formula, system, theory, remark, Cu 2p3/2 core-level binding energy relative to EF (calibrated against one experimental peak) [eV], EB(Cu 2p3/2) − EB(substrate Cu 2p3/2) [eV], initial-state component of the Cu 2p3/2 binding energy shift with respect to the substrate line [eV], Cu 2p3/2 core-level shift from the substrate line (final-state part only) [eV]
pristine Cu(111), "surface Cu atom (bonded to 9 Cu, and to Cl and Ge of the adsorbate; 0.1 Å above the adsorbate-free surface's top heavy atom; one of 2 alike) beside intact adsorbed GeCl2, coverage 1.14 per nm²", r2SCAN ΔSCF on r2SCAN+rVV10 geometries, "its lab check passed, but had no case like this; at best metastable, as a reacted form is lower", 932.72, -0.08, -0.08, 0.00